Simulation summary

1. MgMnF4 [Cm]: hybrid DFT (HSE06) computed band gap 5.8 eV
2. double perovskite LiBa2IO6: DFT (r2SCAN) energy above hull 0.0 meV/atom, cohesive energy 4.42 eV/atom, density 6.08 g/cm³, formation energy with spin-orbit coupling -2.011 eV/atom
3. Sr2AuZn3Sn4 [P-4m2]: DFT (r2SCAN) permittivity at 633 nm (ε1) 5.2, permittivity at 633 nm (ε2) 22
4. KBiCuCl5 [C2/c]: r2SCAN+rVV10 mean Bader charge (K) 0.88 e, mean Bader charge (Bi) 1.72 e, mean Bader charge (Cu) 0.69 e, mean Bader charge (Cl) -0.66 e
5. Sr2GaNbO6 [C2/m]: DFT (r2SCAN) quadrupole coupling size (Ga) 0.848 MHz, highest NQR line (Ga) 0.429 MHz, field gradient Vzz (Nb) 0.52 ×10²¹ V/m², field gradient's asymmetry (Nb) 0.36, quadrupole coupling size (Nb) 4.03 MHz, highest NQR line (Nb) 0.664 MHz
6. PdPtCuGa [Pmmm]: DFT (r2SCAN) reflectance (450 nm) 55 %, reflectance (550 nm) 60 %, reflectance (633 nm) 62 %, reflectance (650 nm) 63 %
7. Sc5CoPd2 [Pbam]: DFT (r2SCAN) volume 19 Å³/atom
8. BaMg4Ga2 [Cmmm]: DFT (r2SCAN) formation energy -0.3 eV/atom
9. YPtAl3 [Pnma]: DFT (r2SCAN) nearest neighbours (Pt–Al) 2.44 Å, nearest neighbours (Y–Al) 3.07 Å
10. NiAsP [Pmn21]: DFT (r2SCAN) formation energy -0.3 eV/atom
11. RbSrBr2Cl [Cmcm]: r2SCAN+rVV10 electron mass (along a) 0.34 m_e, electron mass (along b) 0.46 m_e, electron mass (along c) 0.49 m_e
12. Ba2AmSbO6 [R-3]: DFT (r2SCAN) volume 16 Å³/atom
13. ScInTeO6 [P-31c]: DFT (r2SCAN) gap slope with pressure 51.5 meV/GPa, computed gap slope with log volume -8.10 eV, computed least direct gap slope with log volume -8.27 eV, hydrostatic bulk modulus 157 GPa
14. Rb3MnCl7 [P4/mbm]: r2SCAN+U+rVV10 magnetic moment 0.3 μB/atom
15. La4Ga2O [I4/mmm]: DFT (r2SCAN) plasma frequency 2.30 eV, rms Fermi velocity 3.09 ×10⁵ m/s, resistivity times mean free path 30.5 ×10⁻¹⁶ Ω m², lowest plasma frequency 2.12 eV, highest plasma frequency 2.62 eV, resistivity times mean free path along best axis 24.4 ×10⁻¹⁶ Ω m²
16. C14H20O3S [C2]: r2SCAN+rVV10 shifted to the HSE06 gap onset of direct absorption at 1 per μm 5.18 eV, computed onset above band gap 0.10 eV, onset of direct absorption at 10 per μm 5.58 eV, direct absorption at 589 nm 0.00 per μm, efficiency of an ideal solar cell 0.5 μm thick by direct absorption 0.0 %